DFT results

With r2SCAN, we obtain for Sc6Al4N3 in Cmcm a bulk modulus of 117 GPa.